Formula; Symmetry; Case; Method; Result
Ga4P3Sb; I-42m; neutral Sb vacancy, 32-atom cell; MS0; "theoretical largest energy gap near the Fermi level 0.268 eV; theoretical gap between the highest occupied and lowest unoccupied levels 0.000 eV"
VMoN2; P-6m2; (11-20) surface, 4.2 Å film; HSE06; DOS within ~0.2 eV of E_F 0.405 states/eV per atom
manganese (010); #63; 13.7 Å film; r2SCAN; DOS within ~0.2 eV of E_F 1.291 states/eV per atom
ZrCo₂Si₂; #139; point defect In_Co, 10% In; SCAN; DOS within ~0.4 eV of E_F 0.540 states/eV per atom